Simulation summary

crystal, case, functional, remark, "common logarithm of the unimolecular rate coefficient in the high-pressure limit (s⁻¹), 200 °C", "common logarithm of the unimolecular rate coefficient in the high-pressure limit (s⁻¹), 300 °C", "common logarithm of the unimolecular rate coefficient in the high-pressure limit (s⁻¹), 400 °C"
gas-phase reaction Mo(NEtMe)5 → Mo(NHMe)(NEtMe)4 + C2H4, -, transition-state theory on PBE0-D3(BJ), not checked against measurements, -16.1, -11.0, -7.5
gas-phase reaction TaCl4(NHEt) → TaHCl4 + HN=CHMe, -, transition-state theory on ωB97M-V//PBE0-D3(BJ), not checked against measurements; the saddle lies below the separated products, -4.2, -1.2, 1.0
gas-phase reaction BMe2(NEt2) → BHMe2 + EtN=CHMe, -, transition-state theory on PBE0-D3(BJ), not checked against measurements, -12.5, -7.9, -4.7
gas-phase reaction ZnMe(nPr) → ZnHMe + propene, -, transition-state theory on CCSD(T)//PBE0-D3(BJ), not checked against measurements, -7.4, -3.8, -1.2
the gas-phase reaction Hf(NMe2)4 → HfH(NMe2)3 + MeN=CH2, -, transition-state theory on r2SCAN-D4//PBE0-D3(BJ), not checked against measurements; the saddle lies below the separated products, -6.6, -3.2, -0.8
gas-phase reaction Ag(NEt2) → Ag(NHEt) + C2H4, -, transition-state theory on PBE0-D3(BJ), not checked against measurements, -8.7, -4.8, -2.0
gas-phase reaction GaMe2(OMe) → GaHMe2 + HCHO, -, transition-state theory on r2SCAN-D4//PBE0-D3(BJ), not checked against measurements; the saddle lies below the separated products, -2.8, 0.0, 1.9
the gas-phase reaction In(OEt) → In(OH) + C2H4, -, transition-state theory on PBE0-D3(BJ), not checked against measurements, -14.4, -9.4, -6.0
gas-phase reaction BH2(nPr) → BH + C3H8, -, transition-state theory on r2SCAN-D4//PBE0-D3(BJ), not checked against measurements; the saddle lies below the separated products; the program warned about an electronic state, -28.0, -20.8, -15.7
gas-phase reaction Mo(NtBu)2(OiPr)2 → Mo(NtBu)2(OH)(OiPr) + propene, -, transition-state theory on ωB97M(2)//PBE0-D3(BJ), not checked against measurements, -13.3, -8.6, -5.2
gas-phase reaction BiH2(SMe) → BiH + MeSH, -, transition-state theory on ωB97M(2)//PBE0-D3(BJ), not checked against measurements; the products need a change of spin, 0.0, 2.3, 4.0
gas-phase reaction WO2(OtBu)2 → WO2(OH)(OtBu) + Me2C=CH2, -, transition-state theory on ωB97M(2)//ωB97M-V, not checked against measurements, -6.3, -2.8, -0.3
gas-phase reaction AlH2(SMe) → AlH + MeSH, -, transition-state theory on PBE0-D3(BJ), not checked against measurements, -14.1, -9.2, -5.8
gas-phase reaction MoHCl3 → MoCl2 + HCl, -, transition-state theory on ωB97M-V//PBE0-D3(BJ), not checked against measurements; spin-contaminated; the products need a change of spin, -12.2, -7.6, -4.3
gas-phase reaction Hf(NHtBu)(NMe2)3 → Hf(NH2)(NMe2)3 + Me2C=CH2, -, transition-state theory on ωB97M-V//PBE0-D3(BJ), not checked against measurements, -19.2, -13.5, -9.5
gas-phase reaction Hf(vinyl)4 → HfH(vinyl)3 + C2H2, -, transition-state theory on ωB97M-V, not checked against measurements; the saddle lies below the separated products, -6.2, -2.8, -0.4
gas-phase reaction AlH2(hmds) → AlH + SiMe3(NHSiMe3), hmds: bis(trimethylsilyl)amido, transition-state theory on PBE0-D3(BJ), not checked against measurements, -17.4, -12.0, -8.2
the gas-phase reaction Bi(iPr)3 → BiH(iPr)2 + propene, -, transition-state theory on ωB97M(2)//ωB97M-V, not checked against measurements, -12.2, -7.7, -4.5
gas-phase reaction SiH2Br2 → SiBr2 + H2, -, transition-state theory on ωB97M(2)//PBE0-D3(BJ), not checked against measurements, -19.8, -13.9, -9.8
the gas-phase reaction SiCl3(NHiPr) → SiCl3(NH2) + propene, -, transition-state theory on PBE0-D3(BJ), not checked against measurements, -18.4, -12.8, -8.8
gas-phase reaction Hf(NMe2)3(NEtMe) → HfH(NMe2)3 + MeN=CHMe, -, transition-state theory on CCSD(T)//PBE0-D3(BJ), not checked against measurements; the saddle lies below the separated products, -5.5, -2.2, 0.1
gas-phase reaction TiCpH(OMe)2 → TiCp(OMe) + MeOH, -, transition-state theory on CCSD(T)//PBE0-D3(BJ), not checked against measurements; the saddle lies below the separated products; the products need a change of spin, -10.5, -6.2, -3.2
the gas-phase reaction BCl2(NHEt) → BHCl2 + HN=CHMe, -, transition-state theory on r2SCAN-D4//PBE0-D3(BJ), not checked against measurements, -12.8, -8.3, -5.1
gas-phase reaction Ge(NMe2)4 → GeH(NMe2)3 + MeN=CH2, -, transition-state theory on ωB97M-V//PBE0-D3(BJ), not checked against measurements, -20.7, -14.6, -10.3